DFT results

Compound; System; Functional; Remark; Transition level above valence band of amorphous InGaZnO4 (+1/0) [eV]
an O vacancy near the interface of amorphous SiO2 on amorphous InGaZnO4 (model 2); 0.4 Å into the amorphous SiO2 from interface 1; r²SCAN; "one site in one model; a metastable level in HSE06; includes a wider rearrangement of the stack; the same calculation in HSE06 missed its lab check"; 0.59